DFT results

We ran r2SCAN+rVV10 on the PbSb₄Te₇ (101̄2) surface in P3̄m1 and found that its specific surface energy is 0.43 J m⁻². When the Sn₇CrZn₈Ag₁₆Te₈S₂₄ (112̄) surface in Cm is calculated with r2SCAN+rVV10 (remark: may be polar), the specific surface energy is 0.58 J m⁻². When sodalite-type Al₆Ca₄O₁₃ (temperature: 300, carriers: electrons, doping: 19) is calculated with r2SCAN's bands with HSE06's correction to the gap (without spin-orbit coupling), the calculated electronic band gap of the bands employed is 5.56 eV. When ZrVZn in I4/mmm is calculated with r2SCAN+rVV10, the highest magnetic moment on any atom is 1.59 μ_B, the saturation magnetization is 0.00 T, the magnitude of the spin polarisation P at the Fermi energy is 0.00 % and the E(lowest non-FM order) − E(FM) is -66 meV per magnetic atom. We ran r2SCAN on Ta₂ZrN₄ in Cmcm and found that its atomic volume is 11.2 A^3/atom. When the hydrogen interstitial in Al₄Ga₂O₉ in P3̄c1 is calculated with r2SCAN, against HSE06's band edges, the donor level below the CBM is 1.60 eV, the acceptor energy level EA measured from the top of the valence band is 5.02 eV, the deepest defect transition level, from the nearer of the VBM and CBM is 1.60 eV and the formation energy of H_i⁺ at the VBM relative to H₂ gas is -1.76 eV. We ran r2SCAN on the (010) surface of PtGe4 in Ccce (remark: on (010), C next to Ge, H to Pt) and found that its r2SCAN energy of CH₄ fragments coadsorbed on neighboring sites is 0.22 eV. We ran r2SCAN on a neutral Ni vacancy in NdNi2In in Pmma (Ni-rich) and found that its formation energy is 0.67 eV.